Computed values

Crystal, Symmetry, Method, N-type doping limit below the conduction-band bottom [eV], P-type doping limit above the valence-band top [eV], Higher doping limit [eV]
monoclinic ZnAl2Se2S2, "C2, no. 5", "the study of doping limits (r2SCAN+rVV10, against HSE06's band edges)", 0.53, 0.99, 0.99